Crystal & Case & Theory & Remark & Result \\
\hline
hydroxylated monoclinic ZrO2(001), with 7.5 bridging OH per nm² & reaction O-H* + AlMe2Cl → O-AlMeCl* + CH4 (first ligand exchange), 1.07 nm² cell & r²SCAN+rVV10 & - & transition-state interatomic distance of the H–C bond made in the reaction 1.29 Å; transition-state interatomic distance of the Al–O bond made in the reaction 1.76 Å; transition-state interatomic distance of the O–H bond broken in the reaction 1.37 Å; transition-state interatomic distance of the Al–C bond broken in the reaction 2.14 Å; lower limit of the transition-state imaginary frequency 789 cm^-1 \\
amorphous HfO$_2$ surface with an OH density of 6.7 nm⁻² & reaction C4H10O3P* + H* → C4H10 + HO3P* at a full inhibitor layer of butylphosphonic acid (bound by BuPO3H2 + OH* → PC4H10O3* + H2O; 3.3 per nm²), surface cell area 1.19 nm² & r²SCAN+rVV10 & one patch of a glass that a learned potential made; other bonds change too & d$_{TS}$(H–C) of the bond formed in the reaction 1.26 Å; P–C separation at the saddle point for the bond that breaks 2.10 Å; O–H separation at the saddle point for the bond that breaks 1.47 Å; TS imaginary frequency (lower bound) 581 cm^-1 \\
methylated amorphous SiO$_2$ as a model for SiOCH, with 2.8 Si–CH$_3$ nm⁻² and 1.4 OH nm⁻² & reaction O-H* + Ru(C6H6)(chd) → O-Ru(C6H6)(chd·H)* (Ru(C6H6)(chd) = (benzene)(1,3-cyclohexadiene)ruthenium), surface cell area 1.45 nm² & r²SCAN+rVV10 & one patch of a glass that a learned potential made; the slab may have a lower form & d$_{TS}$(H–C) of the bond formed in the reaction 1.15 Å; d$_{TS}$(Ru–O) of the bond formed in the reaction 2.85 Å; O–H separation at the saddle point for the bond that breaks 1.81 Å; TS imaginary frequency (lower bound) 124 cm^-1; ΔZPE‡ relative to the separated reactants 0.05 eV \\
Si(100)-2×1 surface with one NH$_2$ and one H per dimer and all NH$_2$ groups aligned on one side of the row & reaction N-H* + MgCp2 → N-Mg(C5H5)* + CpH (first ligand exchange), cell area 1.18 nm² & r²SCAN+rVV10 & - & TS bond length of the new H-C bond 1.31 Å; TS bond length of the new Mg-N bond 2.08 Å; saddle-point distance R(N···H) of the bond broken in the reaction 1.46 Å; Mg-C distance at the transition state (a bond that the reaction breaks, shortest of 5) 2.56 Å; Mg-C distance at the transition state (a bond that the reaction breaks, longest of 5) 3.81 Å; lower limit of the transition-state imaginary vibrational frequency 918 cm^-1 \\